[hybrid DFT (HSE06)] alpha-GeSe (Pnma), K on Ge's site (remark: this charge state isn't settled): nearest-neighbour distance dNN of K (neighbour: Se), charge -1 = 3.08 Å, displacement of K from the lattice site in charge state -1 = 0.56 Å